First-principles data

According to LAK on r2SCAN geometries, an O atom (bonded to 1 In, 1 Ga and 1 Zn; 3.00 Å from the defect) at an O vacancy holding one H (charge +1; as H on metal; the missing O was bonded to 2 Ga and 1 Zn; nearest metals Ga at 1.7 Å, Ga at 1.9 Å, Zn at 2.0 Å, In at 3.2 Å and Zn at 3.4 Å) in amorphous In-Ga-Zn oxide (In:Ga:Zn = 1:1:2) (remark: such values missed their lab check; a learned potential made the glass) has a ¹⁷O NMR quadrupolar coupling parameter C_Q of 4.84 MHz.
According to optB88-vdW//rev-vdW-DF2, CCHCHC* on Co(0001) (remark: the same calculation in rev-vdW-DF2 missed its lab check) has an energy of formation from CH<sub>4</sub>(g) and H<sub>2</sub>(g) of 4.71 eV.
According to RPBE//r2SCAN+rVV10, the reaction 1/2 F2(g) → F(surface) on initially bare Mo(110), after adsorbing 21.5 F per nm² (0.84 nm² cell) (remark: r2SCAN+rVV10 missed its lab check; a rebuilt layer, which a real surface needn't reach) has an integral reaction energy at this coverage, averaged from zero coverage of -3.23 eV and an interval-averaged reaction energy (coverage from 14.3/nm² to the current coverage) of -2.62 eV.
At the r2SCAN level, an In atom (bonded to 5 O; to 6 O without the defect; 2.55 Å from the defect) at interstitial H (charge -1; as a hydroxyl; nearest metals Ga at 2.4 Å, In at 2.6 Å, In at 2.6 Å, In at 2.6 Å and In at 2.9 Å) in amorphous mixed oxide of indium, gallium and zinc in the atomic proportions 2:2:1 (remark: such values missed their lab check, which had only other elements; a learned potential made the glass; it may ionize in a larger cell; metals trap two of the electrons, and in HSE06 such forms are almost never as stable as charge +1) shows a quadrupole coupling constant C_Q of ¹¹⁵In of 141 MHz and a quadrupole asymmetry parameter η of 0.27.
According to rev-vdW-DF2//r2SCAN+rVV10, the reaction O-H* + MoF6 → O-MoF5* + HF at a full inhibitor layer of acetic acid (bound by AcOH + OH* → C2H3O2* + H2O; 5.4 per nm²), less one molecule per cell, on amorphous Al<sub>2</sub>O<sub>3</sub> with 7.2 OH/nm² (in-plane cell area 1.11 nm²) (remark: not checked against measurements; one patch of a glass that a learned potential made; the reference layer relaxed to a lower form; the slab has a lower form) has an energy of the transition state with respect to the separated reactants of 1.38 eV, an activation barrier relative to the adsorbed state of 1.75 eV, a TS energy on the inhibited surface relative to that on the uninhibited surface, each at its best site of 2.23 eV, a final-state energy with products adsorbed, relative to reactants at infinite separation of 0.01 eV and a net reaction energy with reactants and products at infinite separation of 0.42 eV.
At the HSE06-D3(BJ) level, the band of the rock of NH2 bonded to Si (mixed with the Si-N stretch of NH2 bonded to Si; motion of the slab's own bonds; 8 modes per cell) at the reacting site before the step N-H* + HfCl4 → N-HfCl3* + HCl on α-cristobalite SiO<sub>2</sub>(101) at a coverage of 4.9 NH<sub>2</sub> nm⁻² (1.6 nm² per periodic cell) (remark: such values missed their lab check in r2SCAN+rVV10; one of several forms of this termination) shows an intensity-weighted harmonic frequency ΣI_iω_i/ΣI_i of 916 1/cm.
At the r2SCAN+rVV10 level, Ruddlesden-Popper-type Ba<sub>3</sub>Zr<sub>2</sub>O<sub>7</sub> ((001) film at -2% biaxial strain, space group Ccce) (remark: not checked against measurements) shows an average length of the bonds to barium of 2.868 Å, a minimum Ba bond distance d<sub>min</sub> of 2.666 Å, an effective number of neighbours coordinating barium of 9.5, a largest Ba displacement magnitude u<sub>max</sub> from ideal positions of 0.08 Å, an average length of the bonds to zirconium of 2.081 Å and a minimum Zr bond distance d<sub>min</sub> of 2.062 Å.
According to scalar-relativistic ωB97M-V, an isolated neutral Li–V atom pair (lowest-energy state found, separate α and β spatial orbitals) (remark: unlike r2SCAN's) has a N↑ − N↓ at 1.4 Å separation of 4, a N↑ − N↓ at 1.5 Å separation of 4 and a N↑ − N↓ at 1.6 Å separation of 4.
At the rev-vdW-DF2 level, an ordered monolayer of the sulfonic acid C8H18O3S (R-SO3H → RSO3* + ½ H2, R = octyl) on bare W(110) (remark: not checked against measurements; a small difference, which magnifies errors) shows an incremental reaction energy per added molecule (3.54 → 4.04 nm⁻², negative if exothermic) of -3.6 eV and an incremental reaction energy per added molecule (4.04 → 4.72 nm⁻², negative if exothermic) of -3.6 eV.
At the rev-vdW-DF2 level, a layer of CH<sub>3</sub>O adsorbed on the silicon-terminated (021) face of ZrSi<sub>2</sub> (indexed with c < a < b) (slab cell with a surface area of 0.92 nm²) shows a surface work function at 1.1 adsorbates/nm² of 4.33 eV, a Δq<sub>Bader</sub> per adsorbate (mean, negative for electron gain) at 1.1 nm⁻² of -0.81 e, a surface work function at 3.3 adsorbates/nm² of 3.36 eV and a Δq<sub>Bader</sub> per adsorbate (mean, negative for electron gain) at 3.3 nm⁻² of -0.82 e.
According to harmonic transition-state theory on rev-vdW-DF2, SiBr<sub>2</sub>Cl<sub>2</sub>(ads) → SiBr<sub>2</sub>Cl(ads) + Cl(ads) on hexagonal MoSi<sub>2</sub>(10-11) (Si termination) (remark: this method missed its lab check on barriers) has a base-10 logarithm of the forward reaction rate constant in s⁻¹ at 200 °C of 4.5, a base-10 logarithm of the forward reaction rate constant in s⁻¹ at 300 °C of 5.9, a base-10 logarithm of the forward reaction rate constant in s⁻¹ at 400 °C of 6.9 and a log10 of the reaction probability per incident gas molecule at 300 °C of -7.0.
According to PBEsol ΔSCF on r2SCAN+rVV10 geometries, a surface O atom (bonded to H, Zn and Ga; 0.5 Å below the adsorbate-free surface's top heavy atom) beside reacted hexafluoroacetylacetone (enol) (split into C5HF6O2 (on Ga) and H (on O)) on amorphous InGaZnO<sub>4</sub> with 6.9 OH groups/nm² (adsorbate coverage of 0.86 per nm²) (remark: its lab check passed, but had no case like this; one small patch, and a learned potential made the glass; the surface is metastable, as it has a lower form; other products may be lower) has an O 1s core-level binding energy (CLBE, from the surface's pre-adsorption vacuum level, aligned to one measured peak) of 536.86 eV and a binding energy offset of the oxygen 1s photoemission peak from the substrate's own peak of 2.21 eV.
According to r2SCAN+rVV10, Ni ad-cluster of 5 atoms on Ta(110) (most stable three-dimensional or standing geometry) has a minimum intra-cluster Ni-Ni bond length of 2.30 Å, a shortest distance to a surface Ta atom of 2.39 Å, a cluster net charge from Bader analysis of -2.33 e, a cluster net spin magnetic moment from Hirshfeld analysis of 0.8 Bohr magnetons and an adhesion energy from a single-point free-cluster reference at the supported geometry (positive if bound) of 13.65 eV.
According to PBEsol, wurtzite AlN with 16.7% Zn and 16.7% Hf on the cation sublattice ((0001) film, ε<sub>xx</sub> = ε<sub>yy</sub> = -1%, single SQS cell (Al<sub>32</sub>Zn<sub>8</sub>Hf<sub>8</sub>N<sub>48</sub>)) (remark: the same calculation in r2SCAN+rVV10 missed its lab check) has a thickness coupling coefficient kt² of 10.7 %.
According to r2SCAN+rVV10, single indium atom on free-standing graphene with a four-atom vacancy centred on one C with its three neighbours, its 6 edge atoms each bonded to one H (at its adsorption site) (remark: this method missed its lab check) has a distance from the sheet's mid-plane of 2.03 Å.
According to PBEsol, Hf<sub>5</sub>Pd<sub>9</sub>P<sub>7</sub> in Amm2, No. 38 (r²SCAN geometry, a < c < b setting) has a v<sub>F</sub> (Fermi-surface average) of 2.46 ×10⁵ m/s.